DFT results

We ran HSE06 on a (100)-oriented surface of ordered Mg$_{0.5}$Zn$_{0.5}$O in P4/nmm, tetragonal (film 9.0 angstroms in thickness) and found that its ionisation energy is 5.56 eV. When a (11-20)-oriented surface of Br$_6$CsMnY in P312, trigonal (film 7.0 angstroms in thickness) is calculated with PBEsol, the ionisation energy is 6.50 eV. We ran HSE06 on the (100) surface of BiVO4 in C2 (9.5 Å film) and found that its ionisation energy is 8.27 eV. We ran r2SCAN+rVV10 on a 2D slab of HfS$_3$Se$_3$Sn$_2$ (remark: doubtful) and found that its ionisation energy is 6.32 eV. We ran HSEsol on the point defect Fe$_\text{Mo}$ (site 2 of 4) in a sheet of Mo$_4$S$_8$Se$_2$Ti (1 out of 8) (remark: doubtful: the run may have ended in a false, metastable or unconverged electronic or spin state) and found that its ionisation energy is 5.54 eV. We ran r2SCAN+D3(BJ) on a 2D slab of F$_6$InRh in C2/m, monoclinic (number of layers: 3) and found that its ionisation energy is 7.69 eV. When a 2D slab of ordered Hf$_{0.5}$Ti$_{0.5}$Se$_2$ is calculated with r2SCAN, the ionisation energy is 5.64 eV. When a (001)-oriented surface of CsLiPbSe$_2$ in C2/m, monoclinic (film 9.8 angstroms in thickness) is calculated with LDA, the ionisation energy is 3.79 eV. We ran HSE06 on the (100) surface of Mg5Se4Te in I-4m2 (4.3 Å film) and found that its ionisation energy is 6.23 eV. When a (11-20)-oriented surface of BaBiLi in P6$_3$/mmc, hexagonal (film 12.4 angstroms in thickness) is calculated with PBEsol, the ionisation energy is 3.22 eV. We ran vdW-DF2 on the (110) surface of CuBi3O6 in P2/m (12.6 Å film) and found that its ionisation energy is 5.41 eV. When a (010)-oriented surface of AcCFN$_2$ in P2$_1$/m, monoclinic (film 6.2 angstroms in thickness) is calculated with r2SCAN, the ionisation energy is 4.88 eV.